First-principles data

When the Sr0.5Pb0.5Hf0.5Ti0.5O3/CaHfxTi1−xO3 (x = 0.5) interface on a (001) SrTiO3 substrate is calculated with a dielectric-dependent hybrid+SOC (remark: this method failed a lab check: barrier for electrons), the barrier height for electrons going from Sr0.5Pb0.5Hf0.5Ti0.5O3 to CaHf0.5Ti0.5O3 is 0.351 eV.

We ran HSE06+SOC on the Hg0.625Zn0.1875Cd0.1875S0.125Se0.875/Hg0.125Cd0.875S0.0625Se0.875Te0.0625 interface on a (001) GaSb substrate and found that its barrier height for electrons going from Hg0.625Zn0.1875Cd0.1875S0.125Se0.875 to Hg0.125Cd0.875S0.0625Se0.875Te0.0625 is 0.501 eV, its barrier height for holes going from Hg0.625Zn0.1875Cd0.1875S0.125Se0.875 to Hg0.125Cd0.875S0.0625Se0.875Te0.0625 is 0.161 eV, its computed Eg(Hg0.625Zn0.1875Cd0.1875S0.125Se0.875) is 0.429 eV and its computed Eg(Hg0.125Cd0.875S0.0625Se0.875Te0.0625) is 1.091 eV.

When the Ge1−xSnx (x = 0.09375)/ZnS1−xTex (x = 0.4375) interface on a (110) Ge substrate is calculated with HSE06+SOC (remark: this method failed a lab check: barrier for electrons), the barrier height for electrons going from Ge0.90625Sn0.09375 to ZnS0.5625Te0.4375 is 0.491 eV.

When In0.6875Al0.3125Sb/InSb on InP0.0625Sb0.9375(001) is calculated with HSE06+SOC, the barrier height for electrons going from In0.6875Al0.3125Sb to InSb is -0.317 eV, the barrier height for holes going from In0.6875Al0.3125Sb to InSb is -0.104 eV, the computed Eg(In0.6875Al0.3125Sb) is 0.518 eV and the computed Eg(InSb) is 0.097 eV.

We ran a dielectric-dependent hybrid+SOC on the β-(AlxGa1−x)2O3 (x = 0.125)/β-Al0.25In0.25Ga1.5O3 interface on a (−201) β-Al0.25Ga1.75O3 substrate and found that its barrier height for electrons going from β-Al0.25Ga1.75O3 to β-Al0.25In0.25Ga1.5O3 is -0.109 eV, its computed Eg(β-Al0.25Ga1.75O3) is 5.306 eV and its computed Eg(β-Al0.25In0.25Ga1.5O3) is 5.080 eV.

We ran a dielectric-dependent hybrid+SOC on the NaxAg1−xNbO3 (x = 0.5)/potassium niobate interface on a (001) SrTiO3 substrate (remark: this method failed a lab check: barrier for electrons) and found that its barrier height for electrons going from Na0.5Ag0.5NbO3 to KNbO3 is -0.229 eV.

When the SrxPb1−xTiO3 (x = 0.5)/K0.5Na0.5Nb0.5Sb0.5O3 interface on a (001) Sr0.5Pb0.5TiO3 substrate is calculated with a dielectric-dependent hybrid+SOC (remark: this method failed a lab check: barrier for electrons), the barrier height for electrons going from Sr0.5Pb0.5TiO3 to K0.5Na0.5Nb0.5Sb0.5O3 is 0.826 eV.

When the gallium arsenide/In0.4375Al0.1875Ga0.375P interface on a (110) GaAs substrate is calculated with HSE06+SOC, the barrier height for electrons going from GaAs to In0.4375Al0.1875Ga0.375P is 0.296 eV, the barrier height for holes going from GaAs to In0.4375Al0.1875Ga0.375P is 0.584 eV, the computed Eg(GaAs) is 1.304 eV and the computed Eg(In0.4375Al0.1875Ga0.375P) is 2.184 eV.

When Si0.75Ge0.25/Si0.25Ge0.75 on Si0.25Ge0.75(001) is calculated with HSE06+SOC, the barrier height for electrons going from Si0.75Ge0.25 to Si0.25Ge0.75 is 0.496 eV, the barrier height for holes going from Si0.75Ge0.25 to Si0.25Ge0.75 is -0.275 eV, the computed Eg(Si0.75Ge0.25) is 0.704 eV and the computed Eg(Si0.25Ge0.75) is 0.925 eV.

We ran a dielectric-dependent hybrid+SOC on the β-AlxIn1−xGaO3 (x = 0.5)/β-Ga2O3 interface on a (010) β-Al0.5In0.5GaO3 substrate and found that its barrier height for electrons going from β-Al0.5In0.5GaO3 to β-Ga2O3 is -0.020 eV, its computed Eg(β-Al0.5In0.5GaO3) is 4.685 eV and its computed Eg(β-Ga2O3) is 4.796 eV.

We ran HSE06+SOC on the Al0.5625Ga0.4375As0.6875P0.3125/aluminum arsenide interface on a (001) GaAs substrate and found that its barrier height for electrons going from Al0.5625Ga0.4375As0.6875P0.3125 to AlAs is -0.075 eV, its barrier height for holes going from Al0.5625Ga0.4375As0.6875P0.3125 to AlAs is 0.156 eV, its computed Eg(Al0.5625Ga0.4375As0.6875P0.3125) is 1.890 eV and its computed Eg(AlAs) is 1.971 eV.

When the β-(AlxGa1−x)2O3 (x = 0.75)/β-AlInxGa1−xO3 (x = 0.25) interface on a (010) β-AlIn0.25Ga0.75O3 substrate is calculated with a dielectric-dependent hybrid+SOC, the barrier height for electrons going from β-Al1.5Ga0.5O3 to β-AlIn0.25Ga0.75O3 is -0.875 eV, the computed Eg(β-Al1.5Ga0.5O3) is 6.736 eV and the computed Eg(β-AlIn0.25Ga0.75O3) is 5.796 eV.

We ran a dielectric-dependent hybrid+SOC on the lanthanum gallate/LaAlxGa1−xO3 (x = 0.5) interface on a (001) SrTiO3 substrate (remark: this method failed a lab check: barrier for electrons) and found that its barrier height for electrons going from LaGaO3 to LaAl0.5Ga0.5O3 is -0.061 eV.

When the gallium phosphide/In0.0625Al0.625Ga0.3125P interface on a (110) GaP substrate is calculated with HSE06+SOC, the barrier height for electrons going from GaP to In0.0625Al0.625Ga0.3125P is -0.410 eV, the barrier height for holes going from GaP to In0.0625Al0.625Ga0.3125P is 0.302 eV, the computed Eg(GaP) is 2.218 eV and the computed Eg(In0.0625Al0.625Ga0.3125P) is 2.109 eV.

When In0.125Al0.875As0.4375P0.5625/In0.125Al0.875As0.5625P0.4375 on GaAs(001) is calculated with HSE06+SOC, the barrier height for electrons going from In0.125Al0.875As0.4375P0.5625 to In0.125Al0.875As0.5625P0.4375 is 0.057 eV, the barrier height for holes going from In0.125Al0.875As0.4375P0.5625 to In0.125Al0.875As0.5625P0.4375 is -0.051 eV, the computed Eg(In0.125Al0.875As0.4375P0.5625) is 1.961 eV and the computed Eg(In0.125Al0.875As0.5625P0.4375) is 1.967 eV.

When the β-AlGaO3/β-(AlxGa1−x)2O3 (x = 0.375) interface on a (010) β-Ga2O3 substrate is calculated with a dielectric-dependent hybrid+SOC, the barrier height for electrons going from β-AlGaO3 to β-Al0.75Ga1.25O3 is -0.318 eV, the computed Eg(β-AlGaO3) is 6.116 eV and the computed Eg(β-Al0.75Ga1.25O3) is 5.781 eV.

We ran HSE06+SOC on InAs0.5P0.5/In0.3125Al0.6875As on InP(001) and found that its barrier height for electrons going from InAs0.5P0.5 to In0.3125Al0.6875As is 0.728 eV, its barrier height for holes going from InAs0.5P0.5 to In0.3125Al0.6875As is 0.147 eV, its computed Eg(InAs0.5P0.5) is 0.834 eV and its computed Eg(In0.3125Al0.6875As) is 1.709 eV.

When the magnesium sulfide/HgxMg1−xS (x = 0.1875) interface on a (001) GaAs substrate is calculated with HSE06+SOC, the barrier height for electrons going from MgS to Hg0.1875Mg0.8125S is -0.845 eV, the barrier height for holes going from MgS to Hg0.1875Mg0.8125S is -0.494 eV, the computed Eg(MgS) is 4.534 eV and the computed Eg(Hg0.1875Mg0.8125S) is 3.195 eV.

We ran a dielectric-dependent hybrid+SOC on LaAl0.25Sc0.75O3/KTaO3 on KTaO3(001) (remark: this method failed a lab check: barrier for electrons) and found that its barrier height for electrons going from LaAl0.25Sc0.75O3 to KTaO3 is -2.595 eV.

When the potassium tantalate/KTaxNb1−xO3 (x = 0.75) interface on a (001) KTaO3 substrate is calculated with a dielectric-dependent hybrid+SOC (remark: this method failed a lab check: barrier for electrons), the barrier height for electrons going from KTaO3 to KTa0.75Nb0.25O3 is -0.269 eV.

We ran HSE06+SOC on In0.25Ga0.75As/In0.875Al0.125As on InP(001) and found that its barrier height for electrons going from In0.25Ga0.75As to In0.875Al0.125As is -0.058 eV, its barrier height for holes going from In0.25Ga0.75As to In0.875Al0.125As is 0.049 eV, its computed Eg(In0.25Ga0.75As) is 0.609 eV and its computed Eg(In0.875Al0.125As) is 0.600 eV.

When the Hg0.0625Zn0.75Cd0.1875S0.75Te0.25/germanium interface on a (110) GaAs substrate is calculated with HSE06+SOC (remark: this method failed a lab check: barrier for electrons), the barrier height for electrons going from Hg0.0625Zn0.75Cd0.1875S0.75Te0.25 to Ge is 0.053 eV.

When the ZnS1−xSex (x = 0.5625)/ZnS1−xTex (x = 0.375) interface on a (001) GaAs substrate is calculated with HSE06+SOC, the barrier height for electrons going from ZnS0.4375Se0.5625 to ZnS0.625Te0.375 is 0.083 eV, the barrier height for holes going from ZnS0.4375Se0.5625 to ZnS0.625Te0.375 is -0.595 eV, the computed Eg(ZnS0.4375Se0.5625) is 2.542 eV and the computed Eg(ZnS0.625Te0.375) is 2.030 eV.

We ran HSE06+SOC on the AlxGa1−xAs (x = 0.375)/GaAs1−xPx (x = 0.3125) interface on a (001) GaAs substrate and found that its barrier height for electrons going from Al0.375Ga0.625As to GaAs0.6875P0.3125 is -0.129 eV, its barrier height for holes going from Al0.375Ga0.625As to GaAs0.6875P0.3125 is -0.133 eV, its computed Eg(Al0.375Ga0.625As) is 1.812 eV and its computed Eg(GaAs0.6875P0.3125) is 1.550 eV.